Simulation summary

At the transition-state theory on HSE06-D3(BJ)//r2SCAN+rVV10 level, the reaction [C2H3O2]* + Hf(MeCp)2Me2 → Me* + [C2H3O2]Hf(MeCp)2Me (Hf(MeCp)2Me2 = dimethylbis(methylcyclopentadienyl)hafnium) at a full inhibitor layer of acetic acid (bound by AcOH + OH* → C2H3O2* + H2O; 3.4 per nm²) on amorphous SiO₂ surface with an OH density of 4.1 nm⁻² (1.45 nm² cell, gas at 10 Pa) (remark: not checked against measurements; one patch of a glass that a learned potential made; the separated products may be too high; the slab has a lower form; with estimated vibrations) shows an Arrhenius activation energy for desorption of the gaseous product at 250 °C of 1.09 eV and a decadic logarithm of the rate constant for release of the gaseous product from the surface in s⁻¹ at 250 °C of 8.4.
At the DD-RSH-CAM level, Fe at an interstitial site in monoclinic HfO₂ (remark: a lower state may be missing; less sure for a partly filled d or f shell; this method missed its lab check) shows a charge-state transition level (2−/0) referenced to the VBM of 6.30 eV and a charge-state transition level (2−/0) under the CBM of 0.48 eV.